Simulation summary

Within r²SCAN + T-matrix, a Znᵢ center in diamond cubic Si in Fd3̄m (neutral) (remark: not checked against measurements) is found to have a lowest resonant phonon-scattering frequency, sharp or broad, from the scattering phase shifts of 2.8 THz.
The (211) surface of CuBe in Pm3̄m (16.4 Å slab, relaxed in the 1×1 cell, cut between atomic planes 1.09 Å apart, with Cu and Be outermost on both sides, for the Cu atom 0.85 Å below the outermost atom) was studied in r²SCAN, where its atomic displacement along the outward surface normal from the bulk-truncated position equals 0.08 Å, its displacement parallel to the surface from the ideal bulk site equals 0.07 Å, its net Bader charge equals -1.39 e and its shortest copper-beryllium distance equals 2.248 Å.
the reaction Rh(acac)(CO)2* → Rh(acac)(CO)* + CO* on Rh(111) precovered with 3.8 CO per nm² (1.57 nm² cell, acac: acetylacetonate) was studied in RPBE//rev-vdW-DF2, where its activation energy from the adsorbed reactant equals 0.19 eV, its transition-state energy referenced to the vapour-phase reactant equals -0.37 eV and its ΔE_TS relative to the clean surface (gas-phase reference for both) equals 0.07 eV.
The band of the skeletal bend at C bonded to three C and Hf (mixed with the C-C stretch of CH3 bonded to C; the higher in wavenumber of 2 such; 2 modes per cell) at the reacting site after the step O-H* + Hf(MeCp)2Me(OMe) → O-Hf(MeCp)Me(OMe)* + MeCpH on SiO₂(101) (α-cristobalite, 4.9 single silanols/nm²) (1.6 nm² cell) was studied in GGA-PBEsol (remark: not checked against measurements; the product may have lower forms; rough, from few k-points), where its I_IR per cell (in-plane, x + y) equals 3.1 km/mol.
Within r²SCAN+rVV10 on rescaled rev-vdW-DF2 geometries, atomic phosphorus on Ir(100) (1.7 P atoms/nm², most stable site) (remark: the same calculation in rev-vdW-DF2 missed its lab check on pure metals; the real surface reconstructs, unlike this one; not fully relaxed) is found to have a phosphorus adsorption energy ΔE_ads referenced to PH₃(g) − 3/2 H₂(g) (negative values are exothermic) of -3.24 eV.
Within one-shot HSE06 on r²SCAN+rVV10 orbitals and geometries, an unsupported 6-cation-layer (100) slab cleaved from ferroelectric o-Hf₀.₅Zr₀.₅O₂ (Pca21) (polar axis c, Hf and Zr in alternate planes, 1×2 cell, bare, doped with 1 N for O and 1 F for O per 51 Å² cell, dopants in the outermost cation layer at the face with the lower vacuum level before doping) (remark: not checked against measurements; the doped film is only metastable) is found to have a N doping energy relative to HF and NH₃ as reactants and H₂O as product of 0.990 eV per N.
Within HSE, a nearest-neighbor Hf_Al–Zn_Al pair in wurtzite AlN in P6₃mc (charge +1, spin 1/2, about Cs symmetry, nucleus: N with 3 Al at 1.85 to 1.88 Å and 1 Zn at 1.96 Å, 3.31 Å from the atom with the most spin, mean of 2 alike) is found to have an isotropic ¹⁴N hfcc of 2.38 MHz, a dipolar hyperfine coupling T of ¹⁴N (A∥ = A_iso + 2T) of 3.13 MHz, a C_Q(¹⁴N) of 1.07 MHz, an asymmetry of the EFG tensor of 0.39, an integrated spin magnetization in the atom's Voronoi volume of 0.057 electrons and a s contribution to the site's PAW-sphere spin magnetisation of 0.002 electrons.
The recoil ejection of O from the surface of bare bixbyite In2O3(111) (kick 50° from the outward normal at a random open azimuth to the O atom, which has 3 O-In bonds to the surface and is outermost, 1.78 nm² cell at 0 K, one trajectory after a recoil of 7.885 eV) was studied in r²SCAN molecular dynamics, where its F_restoring on O at t = 8.68 fs equals 1.84 eV/Å, its F_restoring on O at t = 19.33 fs equals 1.73 eV/Å, its F_restoring on O at t = 32.54 fs equals 1.41 eV/Å and its F_restoring on O at t = 52.5 fs equals 0.42 eV/Å.